surface reaction HI* + O* → OH* + I* on the Si-terminated tetragonal MoSi₂(112) surface; optB88-vdW//rev-vdW-DF2 (remark: the same calculation in rev-vdW-DF2 missed its lab check; the surface itself rearranges); activation barrier with respect to the separately adsorbed reactants 0.01 eV